AuPd<sub>2</sub> [P-3m1], in the unit cell of AuAg<sub>2</sub>; LDA; DOS at E<sub>F</sub> 1.689 states/eV per atom; mean carrier speed at the Fermi energy 2.536 10⁵ m/s